Computed values

compound	theory	remark	result
Al0.9375Ga0.0625As/Si0.03125Ge0.96875 on Ge(110)	HSE06+SOC	-	valence band offset (Al₀.₉₃₇₅Ga₀.₀₆₂₅As relative to Si₀.₀₃₁₂₅Ge₀.₉₆₈₇₅) -1.19 eV; calculated Eg(Al₀.₉₃₇₅Ga₀.₀₆₂₅As) 1.96 eV; calculated Eg(Si₀.₀₃₁₂₅Ge₀.₉₆₈₇₅) 0.724 eV
β-(Al₀.₁₂₅Ga₀.₈₇₅)₂O₃/β-Al₀.₇₅In₀.₂₅GaO₃ interface grown on β-Al₀.₅Ga₁.₅O₃(001)	a dielectric-dependent hybrid+SOC	this method failed a lab check: barrier for holes	valence band offset (β-(Al0.125Ga0.875)2O3 relative to β-Al0.75In0.25GaO3) 0.0170 eV